DFT results

Within DD-PBE0 on HSE06 geometries, the complex formed by a F-on-O substitution and a F-on-O substitution in cubic yttrium oxide (space group Ia-3, No. 206) (charge +1, spin 1/2, about C1 symmetry, nucleus: Y with 4 O at 2.19 to 2.30 Å and 2 F at 2.32 to 2.42 Å, with the most spin) (remark: hardly checked against measurements for such a metal; this charge is never the stable one; the orbital term is left out, and may be large; the isotropic part lacks core polarization) is found to have an isotropic ⁸⁹Y hyperfine coupling a of -44.3 MHz and an axial ⁸⁹Y hyperfine coupling b (A∥ = a + 2b) of -4.28 MHz. Within DD-PBE0 on HSE06 geometries, the complex formed by a Ga-on-Al substitution and an Y-on-Al substitution in w-aluminum nitride (charge +1, spin 1/2, about C1 symmetry, nucleus: Y with 5 N at 2.14 to 2.85 Å, part of the defect, 2.2 Å from the atom with the most spin) (remark: the isotropic part lacks core polarization) is found to have an isotropic ⁸⁹Y hyperfine coupling a of -16.5 MHz and an axial ⁸⁹Y hyperfine coupling b (A∥ = a + 2b) of -13.4 MHz.